Calculated properties

1. clean m-ZrO2(-111), surface Zr atom (bonded to 6 O, and to F of the adsorbate; 1.2 Å below the adsorbate-free surface's top heavy atom) beside intact adsorbed SF6, coverage 0.75 per nm²: HSE06 ΔSCF on r²SCAN+rVV10 geometries (remark: its lab check passed, but had no case like this; less sure for a transition metal in a compound) core-level Zr 3d5/2 binding-energy shift (relative to the substrate's own line) 0.21 eV
2. NH2/NH-terminated β-Si3N4(0001) with 6.0 NH2 nm⁻² and 6.0 NH nm⁻², Zr atom (in C9H24N3Zr; bonded to 3 N, and to 2 N of the surface) of the adsorbed product of the step N-H* + Zr(NEtMe)4 → N-Zr(NEtMe)3* + HNEtMe, coverage 0.67 per nm²: HSE06 ΔSCF on r²SCAN+rVV10 geometries (remark: not checked against measurements; the product may have lower forms; less sure for a transition metal in a compound) core-level Zr 3d5/2 binding-energy shift (relative to Zr bonded to 4 N in gaseous Zr(NEtMe)4) -0.86 eV
3. a-SiO2 functionalized with OH at 4.1 groups/nm², Zr atom (in C2H6NZr; bonded to N, and to 4 O of the surface) of the adsorbed product of the step O-H* + (O)2Zr(NMe2)2* → (O)3Zr(NMe2)* + HNMe2 (earlier: Zr(NMe2)4 binds at O-H and loses NMe2 as HNMe2, then the grafted group loses NMe2 as HNMe2 to another O-H), coverage 0.69 per nm²: r²SCAN ΔSCF on r²SCAN+rVV10 geometries (remark: not checked against measurements; one small patch, and a learned potential made the glass; the surface is metastable, as it has a lower form; the product may have lower forms; less sure for a transition metal in a compound) core-level Zr 3d5/2 binding-energy shift (relative to Zr bonded to 4 N in gaseous Zr(NMe2)4) 2.52 eV, initial-state part of the Zr 3d5/2 shift (relative to Zr bonded to 4 N in gaseous Zr(NMe2)4) 2.65 eV, final-state (screening) part of the Zr 3d5/2 shift (relative to Zr bonded to 4 N in gaseous Zr(NMe2)4) -0.13 eV
4. hydroxylated wurtzite ZnO(0001), with 5.6 bridging OH per nm², Zr atom (in C9H17N2Zr; bonded to 2 N and 5 C, and to 2 O of the surface) of the adsorbed product of the step O-H* + ZrCp(NMe2)3 → O-Zr(C5H5)(NMe2)2* + HNMe2, coverage 0.92 per nm²: HSE06 ΔSCF on r²SCAN+rVV10 geometries (remark: not checked against measurements; the slab has an unscreened polarization field; the product may have lower forms; less sure for a transition metal in a compound) core-level Zr 3d5/2 binding-energy shift (relative to Zr bonded to 3 N and 5 C in gaseous ZrCp(NMe2)3) -1.62 eV